RbLiZnSe2 [I-4m2]; r²SCAN; theoretical band gap 2.46 eV
tetragonal Cu2TiCaGe [I-4m2, #119]; HISS; theoretical band gap 0.00 eV
orthorhombic InAg2 [Cmcm, #63], +1.5% biaxial strain in the (001) plane, other dimensions held; HISS; theoretical band gap 0.00 eV
trigonal SnBaSeO6 [P312, #149]; r²SCANh; theoretical band gap 3.89 eV
monoclinic calcium pyroantimonate (Ca2Sb2O7) [C2/m, #12]; LDA; theoretical band gap 2.33 eV [expt.: Ca2Sb2O7 (weberite, Imma): band gap 3.9 eV]
Rb3AgMg4Sb4 [I4mm]; r²SCAN; theoretical band gap 0.22 eV
tetragonal dinickel silicide (Ni2Si) [P4/nmm, #129]; MN12-SX; theoretical band gap 0.00 eV [expt.: Ni2Si (Pnma): band gap 0 eV (metallic, no gap)]
Nb3MoC2N2 [Pmm2]; HSE12+SOC; theoretical band gap 0.00 eV
rhombohedral AcMgGeBr [R-3m, #166], at 0.5 GPa; rVV10; theoretical band gap 0.81 eV
orthorhombic ordered Cd0.5Hg0.25Zn0.25Se [Amm2, #38]; HSE06; theoretical band gap 1.09 eV
monoclinic VCa5O6 [C2/m, #12], +2% uniaxial strain along [010]; r²SCANh (remark: not the ground state); theoretical band gap 2.44 eV
tetragonal LuNaK2F6 [I4/m, #87]; HISS+SOC; theoretical band gap 9.28 eV
tetragonal HfCo2Si2 [I4/mmm, #139], +3% biaxial strain in the (100) plane; HSE06; theoretical band gap 0.00 eV
rhombohedral PtSnTiS6 [R3, #146]; r²SCAN0; theoretical band gap 2.32 eV
monoclinic GeZr2O6 [Cm, #8]; LDA; theoretical band gap 2.52 eV
orthorhombic NbZr2Sb [Ama2, #40]; PBEsol; theoretical band gap 0.00 eV